DFT results

formula & symmetry & system & theory & N(E) within ~0.2 eV of EF [states/eV per atom] & average vF [10⁵ m/s] \\
\hline
rock-salt GaTe & #225 & under 6 GPa & optB88-vdW & 0.376 & 11.94 \\